| Formula | System | Functional | Remark | Result |
|---|---|---|---|---|
| vacuum-separated ZrO2 (001) slab containing 4 cation planes and constructed from the non-centrosymmetric orthorhombic structure (space group Pca2_1) | P along c, adsorption of 1 OH⁻ on the P+ surface and 1 H⁺ on the P− surface per 27 Å² | HSE06 on r²SCAN+rVV10 geometries | not checked against measurements; sensitive to the arrangement of H; the k-mesh can miss a band edge | bulk-referenced electron affinity (positive polarization face) 2.10 eV; bulk-based EA of the negatively polarized surface 2.16 eV |
| unsupported 5-cation-layer HfO2 (100) slab cleaved from the monoclinic P21/c phase | clean surface | r²SCAN+rVV10 | not checked against measurements; the k-mesh can miss a band edge | bulk-referenced EA on the higher-vacuum-level side of the slab 3.39 eV; χ (bulk CBM, lower-E_vac side) 3.13 eV |
| vacuum-separated Hf0.5Zr0.5O2 (001) slab containing 12 cation planes and constructed from the non-centrosymmetric orthorhombic structure (space group Pca2_1) | polar axis along c, alternating Hf and Zr planes, 1 OH⁻ adsorbed on the positive surface and 1 H⁺ on the negative surface per 26 Å² cell | r²SCAN+rVV10 | not checked against measurements; sensitive to the arrangement of H; the k-mesh can miss a band edge | bulk-referenced electron affinity (positive polarization face) 2.45 eV; bulk-based EA of the negatively polarized surface 1.83 eV |